Simulation summary

1. Ta2Re (space group I4/mmm, #139): r2SCAN meta-GGA net magnetic moment μ 0.00 Bohr magnetons per atom
2. Pb4Ir3WO14 (space group R-3m): r2SCAN meta-GGA net magnetic moment μ 0.07 Bohr magnetons per atom
3. wurtzite-stannite Cu2CdGeS4 (space group Pmn21): r2SCAN meta-GGA net magnetic moment μ 0.00 Bohr magnetons per atom
4. BiAl2O3F3 (space group P63cm, #185): r2SCAN+D4 net magnetic moment μ 0.00 Bohr magnetons per atom
5. Nb2Ni8TlSb2 (space group I4/mmm, #139): r2SCAN meta-GGA net magnetic moment μ 0.00 Bohr magnetons per atom
6. Ta2W3Re2Al2 (space group I4/mmm, #139): r2SCAN+rVV10 net magnetic moment μ 0.00 Bohr magnetons per atom
7. MgIn2SiP4 (space group Pc, #7): r2SCAN+rVV10 net magnetic moment μ 0.00 Bohr magnetons per atom
8. KSb3O8 (space group P-3m1, #164): HSE06 hybrid DFT net magnetic moment μ 0.00 Bohr magnetons per atom
9. ThZr3S8 (space group P-3m1, #164): r2SCAN+D4 net magnetic moment μ 0.00 Bohr magnetons per atom
10. TiSnO3 (space group I4/m, #87): r2SCAN+U net magnetic moment μ 0.00 Bohr magnetons per atom
11. FeAsO3 (space group R-3, #148): r2SCAN+U net magnetic moment μ 0.00 Bohr magnetons per atom
12. KTaB2O6 (space group Pna21, #33): r2SCAN meta-GGA net magnetic moment μ 0.00 Bohr magnetons per atom
13. TaNb8C3P5SBr (space group P3m1, #156): r2SCAN+D4 net magnetic moment μ 0.00 Bohr magnetons per atom
14. FeB-type YPt: GGA-PBEsol net magnetic moment μ 0.00 Bohr magnetons per atom
15. BaLa10Ru7Rh3Si8O (space group Amm2, #38): r2SCAN meta-GGA (remark: the magnetic order is undecided) net magnetic moment μ 0.03 Bohr magnetons per atom
16. Hf3Zr2N4 (space group C2/m): r2SCAN meta-GGA net magnetic moment μ 0.00 Bohr magnetons per atom
17. PdPt3Sc4O14 (space group R-3m, #166): GGA-PBEsol net magnetic moment μ 0.00 Bohr magnetons per atom
18. La3Au8Ga3 (space group C2/m, #12): r2SCAN meta-GGA net magnetic moment μ 0.00 Bohr magnetons per atom
19. Gd2YO3BrF2 (space group P-3m1, #164): r2SCAN+rVV10 net magnetic moment μ 0.00 Bohr magnetons per atom
20. tetragonal sodium thioantimonate (space group P-421c, #114): r2SCAN meta-GGA net magnetic moment μ 0.00 Bohr magnetons per atom
21. La6ThZr7N14 (space group R-3, #148): r2SCAN meta-GGA net magnetic moment μ 0.00 Bohr magnetons per atom
22. Re2PtN (space group P-6m2, #187): r2SCAN meta-GGA net magnetic moment μ 0.00 Bohr magnetons per atom
23. BaCoGa6 (space group P4/mmm, #123): GGA-PBEsol net magnetic moment μ 0.00 Bohr magnetons per atom
24. SrHf20Se12 (space group P21/m): r2SCAN meta-GGA net magnetic moment μ 0.00 Bohr magnetons per atom